Computed values

According to DFT (PBEsol), cubic LiI (Fm-3m, no. 225) (remark: doubtful: the result may have an error that comes from the set-up or the analysis) has a CBM effective mass of 0.45 m0.